LDA (VWN) run on Cs₂NaInH₆ (Fm3̄m) finished: calculated band gap = 0.88 eV
PET-OMAD-S (machine-learned potential) run on RbTaSI₂Cl₂ (C2) finished: shear modulus (Hill average) = 5.39 GPa, Young's modulus (Hill average) = 13.19 GPa, highest zone-centre vibration of the computed cell = 438.8 cm⁻¹, Poisson's ratio (Hill average) = 0.223, longitudinal speed of sound in a polycrystal = 1.863 km/s, transverse speed of sound in a polycrystal = 1.112 km/s
HSEsol run on Ta₂WNi (P4/mmm) finished: calculated band gap = 0.00 eV
r²SCAN run on K₃RbCu₂Sb₂ (Pm) (remark: without LO-TO splitting) finished: top optical phonon = 244 cm-1